HfCu₃ (Pm3̄m, No. 221); PET-OMat-S (machine-learned potential); E_form: 0.10 eV atom⁻¹
Ag2SnAsP (P2/c), 2 + 2 superlattice; OFR2 (remark: doubtful: the k-mesh, or the interpolation on it, may be too coarse); electronic density of states near the Fermi level (within about 0.4 eV): 0.386 states/eV per atom